We ran HSE06-D3(BJ)//r²SCAN+rVV10 on the etch step (*Si)2(*SiH)SiH + F2(g) → (*Si)2SiHF + *SiHF (F2 breaking the Si-Si dimer bond; doped with As; As in place of a subsurface Si, two bonds from the site) on H-terminated Si(100)-(2×1) (one H per dimer atom) (computational cell spanning 1.18 nm² in the surface plane) (remark: a state is metallic, and so sensitive to the k-mesh; its electronic state is in doubt; its k-points omit Γ, so the gap may be too wide) and found that its theoretical Eg of the thin slab before reaction, surface states included is 0.00 eV.
When the etch step (*GeH)(*Si)2Si(OH) + HF(g) + H2O(g) → (*GeH)(*Si)2SiF + H2O(g) + H2O(g) (HF replacing OH, with H2O as the proton's relay) on Si0.5Ge0.5(100), with OH on each dimer's Si and H on its Ge, on alternate sides of the row (at the Si that starts bonded to O at 1.66, Si at 2.35, Si at 2.36 and Ge at 2.47 Å, whose 1.66 Å bond breaks, 1.22 nm² cell) is calculated with HSE06-D3(BJ)//r²SCAN+rVV10 (remark: its k-points omit Γ, so the gap may be too wide; one random arrangement of the alloy; the saddle covers only part of the step), the theoretical electronic band gap of the thin slab in the transition structure, with surface states included is 1.84 eV.
We ran HSE06-D3(BJ)//r²SCAN+rVV10 on the etch step (*O)SiF3 + CH3F(g) → *OCH3 + SiF4(g) (CH3F breaking the last Si-O back bond; once the site has reacted with 1 HF) on hydroxylated α-quartz SiO2(0001) (9.7 geminal silanols/nm²) (computational cell spanning 1.44 nm² in the surface plane) (remark: other bonds change too) and found that its theoretical thin-slab E_gap incl. surface states after reaction and desorption of any volatile product is 7.17 eV, its highest occupied energy level of the slab relative to vacuum after the reaction step and removal of any gaseous product is -8.60 eV and its E_LUMO − E_vac of the slab (after the step, any gaseous product desorbed) is -1.43 eV.
We ran HSE06-D3(BJ)//r²SCAN+rVV10 on the reaction O-H* + O-SiH3* → (O)2SiH2* + H2 (later ligand exchange; following O-H* + SiH3(NiPr2) → O-SiH3* + HNiPr2; the grafted Si is bonded to two O of the surface) on hydroxylated monoclinic HfO2(-111), with 2.3 terminal OH and 2.3 bridging OH per nm² (1.31 nm² cell) and found that its theoretical thin-slab Eg including surface states prior to reaction is 5.31 eV, its slab HOMO energy vs. vacuum before reaction is -7.33 eV, its E_LUMO of the slab vs. vacuum (before the step) is -2.02 eV, its theoretical energy gap of the reacted thin slab including surface states once any gaseous product has left is 5.78 eV, its highest occupied level of the slab relative to the vacuum level after the reaction and removal of any gaseous product is -7.75 eV and its E_LUMO of the reacted slab vs. vacuum (any gas-phase product removed) is -1.98 eV.
When the etch step (*N)2SiF2 + HF(g) + NH3(g) → (*N)SiF3 + *NH + NH3(g) (HF breaking the Si-N back bond, with NH3 as the proton's relay; once the site has reacted with 1 HF; the site also has a dative bond to *NH2) on F/NH-terminated β-Si3N4(0001) (6.0 F/nm², 6.0 NH/nm²) (computational cell spanning 1.50 nm² in the surface plane) is calculated with HSE06-D3(BJ)//r²SCAN+rVV10 (remark: one edge is a state of the slab's back), the theoretical Eg of the thin slab before reaction, surface states included is 5.00 eV, the slab HOMO energy vs. vacuum before the reaction step is -7.13 eV, the energy of the lowest unoccupied state of the initial slab, referenced to vacuum is -2.13 eV and the theoretical electronic band gap of the thin slab in the transition structure, with surface states included is 4.93 eV.
When the reaction Ga(CH3)2* → GaCH3* + CH3* (decomposition of an adsorbed fragment; the group's CH3 moves to a surface Ga atom that is bonded to its site, and its Ga atom bonds to a surface Ga atom that is bonded to its site) at two bonded surface atoms (Ga-CH3 and P-Ga(CH3)2) on otherwise adsorbate-free GaP(110) (calculated in a cell of 1.25 square nanometers) is calculated with r²SCAN+rVV10 (remark: its k-points omit Γ, so the gap may be too wide), the theoretical thin-slab Eg including surface states prior to reaction is 1.91 eV, the theoretical thin-slab band gap with surface states for the activated complex is 1.88 eV and the theoretical HOMO–LUMO gap of the thin slab with adsorbed reaction products (including surface states) is 1.88 eV.